Within r²SCAN, an excess Rh atom dissolved in OSG (SiCOH) with 1 methyl : 3 Si (total charge 0, sample mean over the set of cells) (remark: the glass is a bond-switching model) is found to have a Bader charge of rhodium (Rh) at the saddle point of the diffusion hop of 0.13 e, a total spin moment at the transition state (TS) of the hop of 1 μB, a distance from Rh to its nearest atom at the transition state of migration of 1.77 Å and a network deformation energy of the glass in the activated state of the diffusion hop of 0.62 eV. Rh migration by the vacancy mechanism in TaC [Fm-3m] (on Ta's site, paired with a vacancy of Ta) was studied in r²SCAN, where its Bader charge of Rh in the lowest-energy configuration equals 0.57 e, its μ(Rh) in the lowest-energy state equals 0 μB, its relaxation volume in the lowest-energy state equals -3.1 Å^3 and its minimum Rh-C distance in the ground state equals 2.17 Å. Rh migration by the interstitial mechanism in MoP [P-6m2] was studied in r²SCAN, where its Bader charge on Rh at the saddle point equals -0.34 e, its μ(Rh) at the transition state equals 0 μB, its relaxation volume ΔV_rel at the transition state equals 21.6 Å^3, its nearest rhodium-molybdenum distance at the transition state equals 2.31 Å and its nearest rhodium-phosphorus distance at the transition state equals 2.45 Å. Within r²SCAN, vacancy-assisted rhodium migration in NbB₂ [P6/mmm] (Nb-site substitutional–vacancy pair, vacancy also on the Nb site) is found to have a Bader charge of Rh in the lowest-energy configuration of -0.02 e, a μ(Rh) in the lowest-energy state of 0 μB, a relaxation volume in the lowest-energy state of -3.9 Å^3 and a minimum Rh-B distance in the ground state of 2.15 Å. Vacancy-assisted rhodium migration in Nb [Im3̄m] (Nb-site substitutional–vacancy pair, vacancy also on the Nb site) was studied in r²SCAN, where its Bader charge on Rh at the saddle point equals -1.23 e, its μ(Rh) at the transition state equals 0 μB, its relaxation volume ΔV_rel at the transition state equals -11.8 Å^3 and its nearest rhodium-niobium distance at the transition state equals 2.75 Å. Within r²SCAN, an added Rh atom in a-Si₂N₂O (total charge 0, sample mean over the set of cells) (remark: a learned potential made the glass; the guest binds to a flaw of the glass in some cells) is found to have a Bader charge of Rh in the initial state of the migration of -0.11 e, a total magnetization at the starting point of the migration path of 1 μB, a Rh nearest-neighbor distance before migration of 2.10 Å and a strain energy of the amorphous host at the initial state of the hop of 2.00 eV. A surface Rh atom (bonded to 9 Rh, and to Cl of the adsorbate; level with the adsorbate-free surface's top heavy atom; one of 4 alike) beside intact adsorbed WOCl4 on uncovered (111) face of rhodium (adsorbed at a surface density of 1.01 × 10¹⁴ per cm²) was studied in r²SCAN on r²SCAN+rVV10 geometries (remark: partly dissociated, with a bond stretched by over 18%; at best metastable, as a reacted form is lower), where its initial-state Bader charge of Rh (no core hole) equals 0.07 e, its QTAIM charge of Rh in the presence of the core hole, including the hole's charge equals -0.06 e and its initial-state Rh 3d5/2 CLS range over like atoms (max − min) equals 0.06 eV. Within r²SCAN, an added Rh atom in a-GeSe (charge state +3, ground-state site in each structural model, averaged over models) (remark: a learned potential made the glass) is found to have a Bader charge of Rh of -0.14 e and a net spin magnetization of 0.0 μB.